CoIn2, (101) surface slab, roughly 8 Å in thickness, outermost Co sites occupied by Fe
functional: vdW-DF2
electron work function: 4.2 eV

HfAuAg [P4/nmm], (100) face, d_slab = 6.9 Å
functional: HSE06
electron work function: 3.6 eV

CuZrP2 [P4/nmm], (100) surface, 7.1 Å film
functional: MS-B86bl
electron work function: 4.4 eV

FeRhPd [P4/nmm], (100) face, d_slab = 4.0 Å
functional: r2SCAN
remark: doubtful
electron work function: 4.3 eV

Sc3Ir2Ni [P4/mmm], (101) face, d_slab = 6.0 Å
functional: r2SCAN
electron work function: 3.4 eV

Ru6Al5P [Immm], (001) face, d_slab = 18.8 Å
functional: HSE12s
electron work function: 4.8 eV

Ti6NO [P-31c], (10-10) surface, 8.9 Å film
functional: PBEsol
electron work function: 3.2 eV

Nb2Ru3In [P4/mmm], (110) face, d_slab = 6.7 Å
functional: PBEsol
electron work function: 4.7 eV